r²SCAN + a Boltzmann size-effect model run on CrB-type niobium monoboride (#63), (010) surface orientation, [001] transport direction, no grain boundaries, purely diffuse surface scattering (remark: not checked against measurements; its bulk resistivity comes from a calculation that missed its lab check) finished: ρ(295 K) of a square wire, w = h = 5 nm = 33.6 uOhm cm, ρ(295 K) of a square wire, w = h = 10 nm = 21.0 uOhm cm, ρ(295 K) of a square wire, w = h = 20 nm = 14.5 uOhm cm
r²SCAN + transition-state theory with a kT/h prefactor run on silicon dangling bond with three oxygen back bonds near the interface between SiO₂ and the polar surfaces of 4H-SiC, 4.6 Å into the amorphous SiO2 from interface 1, the Si face, (0001), of 4H-SiC against SiO2, total charge 0, reaction: Si-H + NH3 → Si-NH2 + H2 (remark: one path at one site in one model; an end point may not be fully relaxed; not checked against measurements) finished: log10 of the ZPE-corrected reverse rate constant in s⁻¹ at 125 °C = -17.9, log10 of the ZPE-corrected reverse rate constant in s⁻¹ at 400 °C = -5.1
LAK on r²SCAN geometries run on amorphous In-Ga-Zn oxide (In:Ga:Zn = 4:1:1), O atom (bonded to 2 In and 1 Ga at 1.85 to 2.12 Å), defect-free, quenched sample 3 (remark: such values missed their lab check; a learned potential made the glass) finished: C_Q(¹⁷O) = 4.84 MHz
r²SCAN+rVV10 run on polar Pca2₁ phase of Hf₀.₅Zr₀.₅O₂ with 6.25 cat.% Gd and 6.25 cat.% Ta, σ = 0, single SQS configuration, Hf₁₄Zr₁₄Gd₂Ta₂O₆₄ (remark: not checked against measurements) finished: a lattice parameter = 5.261 angstrom, lattice constant b = 5.056 angstrom, c-axis lattice parameter = 5.078 angstrom
r²SCAN + harmonic transition-state theory run on RhAl (Pm-3m), Cl migration by the interstitial mechanism, under 1 bar of Cl2, as if the solution stayed dilute and no compound formed (remark: not checked against measurements; the small cell strains the interstitial, raising its energy; the small cell strains the saddle, raising its energy) finished: log₁₀ of the permeability Φ (atoms m⁻¹ s⁻¹) at 100 °C = -85.6, log₁₀ of the permeability Φ (atoms m⁻¹ s⁻¹) at 400 °C = -39.5, log₁₀ of the permeability Φ (atoms m⁻¹ s⁻¹) at 800 °C = -18.1
LAK on r²SCAN geometries run on amorphous phase of In-Ga-Zn-O with 1:1:2 cation stoichiometry, O atom (bonded to 1 In and 3 Zn; to 1 In, 1 Ga and 2 Zn without the defect; 2.70 Å from the defect) at an O vacancy holding one H (charge +1; as H on metal; the missing O was bonded to 1 In, 1 Ga and 2 Zn; nearest metals Zn at 1.9 Å, Ga at 1.9 Å, In at 2.2 Å, Zn at 2.4 Å and In at 3.4 Å) (remark: such values missed their lab check; a learned potential made the glass) finished: C_Q(¹⁷O) = 1.89 MHz
HSE06-D3(BJ)//r²SCAN+rVV10 run on H-covered Si(110), reaction SnCl4(g) + H* → SnCl3* + HCl(g) (exchange with a surface group; the two bonds swap partners) at a surface Si atom, 1.25 nm² cell (remark: not checked against measurements) finished: adsorption energy prior to reaction, negative for binding = -0.48 eV, E(separated products) − E(separated reactants) = -0.33 eV, E_rxn with the gaseous product still adsorbed, relative to the separated reactants = -0.61 eV, product desorption energy = 0.28 eV
r²SCAN + spin-orbit coupling run on hexagonal K1 Sn2 (#194), r²SCAN geometry finished: G/A (ballistic) across (0001) = 0.360 ×10¹⁵ S/m², G/A (ballistic) across (10-10) = 0.418 ×10¹⁵ S/m², G/A (ballistic) across (11-20) = 0.436 ×10¹⁵ S/m², G/A (ballistic) across (10-11) = 0.438 ×10¹⁵ S/m²
r²SCAN run on rock-salt magnesium oxide, vacancy-N pair (Vac(O)–N(O)), charge state +1 finished: ⟨q_Bader⟩ over 2 Mg atoms at 1.6 Å from the defect centre = 1.63 e, ⟨q_Bader⟩ over 2 Mg atoms at 2.6 Å from the defect centre = 1.66 e, ⟨q_Bader⟩ over 2 Mg atoms at 2.7 Å from the defect centre = 1.65 e, ⟨q_Bader⟩ over 2 Mg atoms at 3.3 Å from the defect centre = 1.66 e, ⟨q_Bader⟩ over 2 Mg atoms at 3.5 Å from the defect centre = 1.65 e, ⟨q_Bader⟩ over 4 O atoms at 3.8 Å from the defect centre = -1.67 e
DD-r²SCAN run on wurtzite aluminum nitride (#186), vacancy-Be pair (Vac(Al)–Be(Al)), net spin moment: 2 μB for charge +2, 1 μB for charge +1 (remark: the same atoms are lower as another defect) finished: mass-weighted displacement ΔQ between charge states +2 and +1 = 1.14 amu^½ Å, peak atomic displacement for the +2/+1 charge-state pair = 0.11 angstrom
r²SCAN+rVV10//rev-vdW-DF2 run on the reaction MoF4* → MoF3* + F* on Si-terminated tetragonal MoSi2(112) (remark: the same calculation in rev-vdW-DF2 missed its lab check; the saddle is mainly another motion than the bond's breaking) finished: activation barrier relative to the adsorbed reactant = 0.23 eV
r²SCAN+rVV10 run on Mg/Ta co-doped tetragonal HfO₂ (P42/nmc) with 6.25% Mg and 12.5% Ta on the cation sites, σ = 0, single SQS configuration, Hf₂₆Ta₄Mg₂O₆₄ (remark: the tetragonal cell is distorted, and is tetragonal only on average) finished: effective coordination number of O = 3.2, mean bond length around O = 2.108 angstrom
r²SCAN + spin-orbit coupling + Boltzmann transport with a constant mean free path run on rhombohedral zirconium monochloride (#166), r²SCAN geometry (remark: the same calculation in r2SCAN missed its lab check; without dispersion, so weakly bound layers or chains may lie too far apart; the lattice has imaginary phonons at 295 K in one or more functionals; the mean Hall coefficient's sign depends on the scattering that is assumed; so anisotropic that a polycrystal's value can lie far from the mean; numerically unsure, as it hardly conducts in one direction) finished: ordinary Hall coefficient R_0 at 295 K in a weak field parallel to a (negative for electron-like carriers) = -156 ×10⁻¹⁰ m³/C, low-field ordinary Hall coeff. (295 K, B ∥ c, n-type negative) = -27.4 ×10⁻¹⁰ m³/C, orientationally averaged weak-field ordinary Hall coefficient at 295 K = -113 ×10⁻¹⁰ m³/C
HSE06 on r²SCAN geometries run on amorphous InGaZnO4 (cooled at 270 K/ps), Ga atom (bonded to 4 O; 3.24 Å from the defect) at interstitial H (charge -1; as a hydroxyl; nearest metals In at 2.7 Å, In at 2.8 Å, Ga at 3.2 Å, In at 3.5 Å and Zn at 3.5 Å) (remark: such values missed their lab check; a learned potential made the glass; it may ionize in a larger cell; metals trap two of the electrons, and in HSE06 such forms are almost never as stable as charge +1) finished: gallium-71 quadrupolar coupling C_Q = 8.4 MHz
rev-vdW-DF2 with HSE06 band edges run on molybdenite (molybdenum disulfide) (#194), Ti dopant on a Mo site, each chemical potential set to the energy per atom of the pure element (remark: not checked against measurements) finished: ΔH_f (E_F = E_VBM + E_g/2) = -0.83 eV, lowest-formation-energy charge state at midgap = -1 e
HSE run on adatom of H on free-standing puckered monolayer SnSe (remark: such sites, shapes and spins missed their lab check) finished: elevation of the hydrogen atom above the sheet's outer plane of atoms with charge 0 = 1.74 angstrom, Bader charge of the H atom in charge state 0 = -0.34 e, net spin magnetic moment (q = -1) = 0.0 μ_B, d_min(H–Sn) in charge state -1 = 1.95 angstrom, elevation of the hydrogen atom above the sheet's outer plane of atoms with charge -1 = 0.34 angstrom, Bader charge of the H atom in charge state -1 = -0.45 e
r²SCAN + Boltzmann transport with a constant relaxation time run on 6H-CaAlSi, r²SCAN geometry (remark: this method missed its lab check on Hall coefficients for a constant mean free path; the mean Hall coefficient's sign depends on the scattering that is assumed; so anisotropic that a polycrystal's value can lie far from the mean) finished: ordinary Hall coefficient R_0 at 295 K in a weak field parallel to a (negative for electron-like carriers) = 2.63 ×10⁻¹⁰ m³/C, low-field ordinary Hall coeff. (295 K, B ∥ c, n-type negative) = -0.801 ×10⁻¹⁰ m³/C, orientationally averaged weak-field ordinary Hall coefficient at 295 K = 1.49 ×10⁻¹⁰ m³/C
r²SCAN run on additional H atom in a-Ti₃₅Si₂₂N₄₃, in one cell, at the most stable site, with nearby atoms Ti 1.89, Ti 1.89, N 2.61 Å away, without zero-point energy (remark: not checked against measurements; a learned potential made the glass) finished: E_sol (most stable site, per atom, vs. H₂ gas) = -0.31 eV
a collision-limit estimate on ωB97M-V//PBE0-D3(BJ) run on gas-phase reaction NbCl4(NiPr2) → NbCl4 + NiPr2 (remark: not checked against measurements; unsure, as CCSD(T) disagrees) finished: log10 k_∞ (s⁻¹), upper bound, 200 °C = -5.4, log10 k_∞ (s⁻¹), upper bound, 300 °C = -0.9, log10 k_∞ (s⁻¹), upper bound, 400 °C = 2.2
HSE run on interstitial O in amorphous Ga2O3, Fermi level at the conduction band minimum, against ½O2 (remark: a learned potential made the glass; not checked against measurements, and a related check on crystals missed) finished: SD of E_form over sites (charge state 0) = 0.26 eV, SD of E_form over sites (charge state -2) = 0.40 eV
ωB97M-V//ωB97X-D3(BJ) run on gas-phase addition of HCHO to RuO₄ to form RuO₂(HCOO)(OH) (remark: not checked against measurements) finished: ΔH_rxn at 298 K = -325.0 kJ/mol, reaction free energy ΔG at 100 °C and 1 bar = -274.7 kJ/mol, reaction free energy ΔG at 200 °C and 1 bar = -261.1 kJ/mol, reaction free energy ΔG at 300 °C and 1 bar = -247.6 kJ/mol, reaction free energy ΔG at 400 °C and 1 bar = -234.4 kJ/mol
optB88-vdW//r²SCAN+rVV10 run on amorphous Si3N4 with 4.3 NH2 and 4.3 NH per nm², reaction N-H* + IiPr → N* and (IiPr·H)* (IiPr = 1,3-diisopropylimidazol-2-ylidene), 2.33 nm² cell (remark: not checked against measurements; its edge-sharing tetrahedra may be unusually reactive; one patch of a glass that a learned potential made; the slab has a lower form) finished: E(adsorbed products) − E(separated reactants) = -1.01 eV
transition-state theory on HSE06-D3(BJ)//r²SCAN+rVV10 run on hydroxylated m-ZrO₂(-111) surface (4.5 bridging OH/nm²), reaction O-H* + Hf(MeCp)2Me2 → O-Hf(MeCp)2Me* + CH4 (Hf(MeCp)2Me2 = dimethylbis(methylcyclopentadienyl)hafnium), 1.33 nm² surface unit cell, gas-phase pressure of 10 Pa (remark: r2SCAN+rVV10 missed its lab check on sticking probabilities; a lower path may exist) finished: log10 of the site-normalised net rate (s⁻¹) at 150 °C, parallel reactions not considered = 4.1, log10 of the site-normalised net rate (s⁻¹) at 250 °C, parallel reactions not considered = 4.1, log10 of the site-normalised net rate (s⁻¹) at 350 °C, parallel reactions not considered = 4.0, log10 of the site-normalised net rate (s⁻¹) at 450 °C, parallel reactions not considered = 3.7
r²SCAN+rVV10 run on ZrO₂ (polar orthorhombic Pca2₁) doped with Y on 6.25% of the cation sublattice and charge-balanced by vacancies on 1.56% of O sites, biaxially strained (-1%) (001) film, single Zr₃₀Y₂O₆₃ SQS, coherent polarization reversal by exchange of the polar and nonpolar spacer layers finished: volume per cation site at the transition state = 33.79 Å^3, calculated band gap (at the transition state) = 4.01 eV
r²SCAN run on Cl_Cu at the (101)[010] symmetric tilt grain boundary in θ-CuAl₂, substituting for Cu in the grain-boundary plane, one solute per 0.92 nm² of GB area (remark: not checked against measurements; a lower structure of the clean boundary exists; the solute relaxes over 1 Å off that site) finished: impurity segregation energy with respect to a substitutional lattice site in bulk CuAl₂ (negative if bound) = -1.21 eV
B3LYP-D4/C-PCM with 12 explicit outer waters run on water-solvated [WF₅(H₂O)] complex, octahedral, one unpaired electron (remark: a species often fell apart among outer waters) finished: average W–F bond length = 1.913 angstrom, average W–OH₂ bond length = 1.973 angstrom, number of solute–outer water hydrogen bonds with the solute as donor = 2, number of hydrogen bonds accepted from outer-sphere water molecules = 3
LDA on r²SCAN+rVV10 geometries run on a free-standing (011) film of 8 cation layers cut from polar orthorhombic (Pca21) HfO2, polar axis c, with 3 HF taken up on each face per 37 Å² cell (remark: not checked against measurements; includes the effect of the field from its faces' net charge) finished: surface excess energy per unit area relative to the parent crystal and gaseous HF at 0 K, averaged over both sides = -0.911 J/m2, energy above the monoclinic bulk (space group P21/c), with HF referenced to the free molecule at 0 K = -215.5 meV per cation
LDA run on Ga₀.₇₅Sc₀.₂₅N in the NaCl (B1) structure containing 50% aluminum on the metal sites, σ = 0, single SQS configuration, Al₂₄Sc₁₂Ga₁₂N₄₈ (remark: the same calculation in HSE06 missed its lab check) finished: calculated band gap (counting any defect levels) = 1.87 eV
r²SCAN+rVV10 on rev-vdW-DF2 geometries run on bare Mo(110), ordered monolayer of the amine C12H27N (R-NH2 → RNH2*, R = dodecyl) (remark: not checked against measurements; a small difference, which magnifies errors) finished: ΔE_rxn per additional molecule for a coverage change from 3.58 to 4.09 nm⁻² (exothermic if negative) = -1.5 eV, ΔE_rxn per additional molecule for a coverage change from 4.09 to 4.77 nm⁻² (exothermic if negative) = -1.6 eV
RPBE//rev-vdW-DF2 run on reaction 2 [Al(N(CH3)2)3]2(g) + TiCl4(g) → TiAl2(s) + 2 Al(N(CH3)2)Cl2(g) + 10 CH3NCH2(g) + 5 H2(g) (remark: this method missed its lab check, putting depositions too far uphill) finished: ΔE_rxn (electronic) = 12.50 eV, ΔG at 200 °C with each gas at 1 bar = 0.00 eV, ΔG at 300 °C with each gas at 1 bar = -2.21 eV, ΔG at 400 °C with each gas at 1 bar = -4.43 eV
r²SCAN ΔSCF run on amorphous phase of In-Ga-Zn-O with 2:1:2 cation stoichiometry, Zn atom (neighbours O at 1.94, 1.99 and 2.05 Å; H at 1.59 Å; nearest metal Zn at 3.02 Å; 1.59 Å from the defect) at interstitial H (charge -1; as H on metal; nearest metals Zn at 1.6 Å, Zn at 1.7 Å, Ga at 2.8 Å, Zn at 3.3 Å and Ga at 3.3 Å) (remark: not checked against measurements; a learned potential made the glass; usually not the lowest form at this charge; without the cell's charged background, about 0.2 eV higher per unit of positive charge) finished: E_B(Zn 2p) − ⟨E_B(Zn 2p, defect-free film)⟩ = 0.16 eV
r²SCAN+rVV10 run on single antimony atom on free-standing graphene with a triple vacancy, as adsorbed, periodic sheet model with 69 atoms finished: work function Φ from the vacuum level on the atom's side = 4.50 eV